At the MACE-MPA-0 (machine-learned potential) level, Ti5IrGa2 (space group I4/mmm) shows a mean atomic volume of 15.9 Å³ per atom.

At the DFT (r2SCAN) level, ZrPd2Sb (space group P6_3/mmc) shows a lattice parameter a of 4.449 Å and a cell length c of 8.725 Å.